Computed values

Task: estimate the LDA result for Ti6As (P-31m).
Answer: density of states within about 0.2 eV of the Fermi level 0.681 states/eV per atom